Calculated properties

compound, space group, system, observed, method, remark, result
Ne, Fm-3m, at 4.5 GPa, -, revTPSS, doubtful, orientationally averaged effective hole mass (harmonic average) 3.673 mₑ
GeH4, C2/c, at 2 GPa, -, r2SCAN+D3(BJ), -, orientationally averaged effective hole mass (harmonic average) 0.874 mₑ
KTaI6 (potassium tantalum iodide), C2/m, -, -, MGGAC, -, orientationally averaged effective hole mass (harmonic average) 1.680 mₑ
Ti4Rh4Sb3As, P-43m, -, -, LAK, -, orientationally averaged effective hole mass (harmonic average) 0.609 mₑ
ScAl3C3, P63/mmc, -, -, SCAN+rVV10, doubtful: the gap is so narrow that the bands may be inverted, orientationally averaged effective hole mass (harmonic average) 0.321 mₑ
cadmium(II) sulfide, R3m, +1.5% axial strain in the [1-100] direction, unstrained CdS (phase not stated): hole mass = 0.8 m_e (weighted average), r²SCAN, -, orientationally averaged effective hole mass (harmonic average) 0.428 mₑ; E_strained − E_unstrained 0.786 meV atom⁻¹; uniaxial tensile stress (negative in compression) 0.742 GPa
BaSbAsO6, P312, -, -, r²SCAN, doubtful, orientationally averaged effective hole mass (harmonic average) 3.098 mₑ
aluminium sulphide, Cm, in the Ga2S3 lattice, -, PBEsol, doubtful, orientationally averaged effective hole mass (harmonic average) 1.089 mₑ